WC predicts that a neutral Al interstitial in Sc4Pd2Al (R-3m) (28-atom cell, from the pure elements) (remark: doubtful: it includes the strain energy of another functional's geometry) has an E_f of -1.39 eV.
DFT (PBEsol) gives the neutral Ge_{Si} defect (site 3 of 5) in Sn₂Si₅C₂Ge₅ (P1) (28-atom cell, from the pure elements) an E_f of 0.30 eV.
SOGGA predicts that a neutral H interstitial in Pd7Cu3 (C2/m) (30-atom cell, Pd-rich) (remark: doubtful: it includes the strain energy of another functional's geometry) has an E_f of -0.42 eV.
r2SCAN+D3(BJ)-ATM gives the neutral Hᵢ defect in HfPdCu (P4/nmm) (24-atom cell, from the pure elements) (remark: doubtful: it includes the strain energy of another functional's geometry) an E_f of 0.25 eV.
DFT (r2SCAN) gives the neutral Fe_{Ti} defect (site 2 of 2) in Ti₃FeS₆ (P3̄1c) (40-atom cell, from the pure elements) an E_f of 2.99 eV.
SevenNet-l3i5 (machine-learned potential) gives the neutral v_{Ge} defect (next to 4 Sn) in Si₅Ge₂Sn₃ (Imm2) (30-atom cell, from the pure elements) an E_f of 0.96 eV.
PET-OMat-S (machine-learned potential) predicts that the neutral v_{Cu} defect in NiCu (R3̄m) (36-atom cell, Ni-rich) has an E_f of 1.22 eV.
hybrid DFT (HSE06) gives the neutral v_{W} defect (next to 4 Nb, 2 Ta and 2 W) in TaNb₂W₅ (I4/mmm) (32-atom cell, from the pure elements) (remark: doubtful: it includes the strain energy of another functional's geometry) an E_f of 3.90 eV.
DFT (r2SCAN) gives the neutral v_{F} defect (site 3 of 5) in Pd₂F₅ (P1̄) (28-atom cell, F-rich) an E_f of 2.20 eV.
DFT (PBEsol) predicts that a neutral Al vacancy (7-fold site) in YPd4Al3 (R-3m) (32-atom cell, from the pure elements) has an E_f of 2.45 eV.
r2SCAN+rVV10 predicts that the neutral Fe_{Nb} defect (site 2 of 5) in Nb₁₄WFe (P4/mmm) (32-atom cell, from the pure elements) (remark: doubtful: it includes the strain energy of another functional's geometry) has an E_f of 0.51 eV.
r2SCAN+rVV10 gives a neutral F interstitial in Rb2NaRhBr6 (P-3m1) (30-atom cell, from the pure elements) an E_f of -0.98 eV.
DFT (r2SCAN) predicts that a neutral Sc vacancy (site 1 of 2) in Sc2In2GaN5 (R3m) (30-atom cell, from the pure elements) (remark: doubtful: it includes the strain energy of another functional's geometry) has an E_f of 9.57 eV.
WC gives the neutral Mg_{S} defect in NaMgSO₄F (C2/c) (32-atom cell, from the pure elements) (remark: doubtful: it includes the strain energy of another functional's geometry) an E_f of 6.59 eV.
GAM predicts that the neutral In_{Au} defect in Na₃AuIn₂ (Fd3̄m) (24-atom cell, from the pure elements) (remark: doubtful: it includes the strain energy of another functional's geometry) has an E_f of 1.02 eV.
DFT (PBEsol) predicts that the neutral v_{Mg} defect (site 2 of 2) in MgZnSe₂ (Cm) (under +0.8% of biaxial strain in the (10-10) plane ({211} on the underlying cubic axes), 32-atom cell, from the pure elements) has an E_f of 4.81 eV.
hybrid DFT (HSE06) predicts that the neutral Hg_{S} defect (site 3 of 3) in HgZn₃S₃Se (R3m) (32-atom cell, from the pure elements) has an E_f of 3.38 eV.
DFT (r2SCAN) predicts that the neutral v_{Ge} defect (site 4 of 4) in Ba₃Ir₄Ge₁₆ (Fmmm) (46-atom cell, from the pure elements) has an E_f of 1.32 eV.
MS-PBEl gives the neutral v_{Y} defect in MgYZn₄ (P6/mmm) (36-atom cell, from the pure elements) (remark: doubtful: it includes the strain energy of another functional's geometry) an E_f of 3.48 eV.
TM predicts that the neutral Pt_{Al} defect in Pt₅AlSi (P4/mmm) (28-atom cell, from the pure elements) (remark: doubtful: it includes the strain energy of another functional's geometry) has an E_f of 3.12 eV.
N12 predicts that a neutral Ni vacancy (12-fold site) in TiNi12 (I4/mmm) (26-atom cell, Ti-rich) (remark: doubtful: it includes the strain energy of another functional's geometry) has an E_f of 1.22 eV.
SevenNet-l3i5 (machine-learned potential) gives a neutral Zn-on-Sr antisite in SrY3Zn4 (P4/mmm) (32-atom cell, from the pure elements) an E_f of 0.44 eV.
PET-OMat-S (machine-learned potential) predicts that the neutral As_{Ga} defect (site 1 of 5) in Ga₅Al₃As₈ (P1) (32-atom cell, from the pure elements) has an E_f of 1.76 eV.
DFT (r2SCAN) predicts that the neutral Cd_{Mg} defect in Mg₂Cd₂S₃Te (Cmmm) (32-atom cell, from the pure elements) has an E_f of 1.59 eV.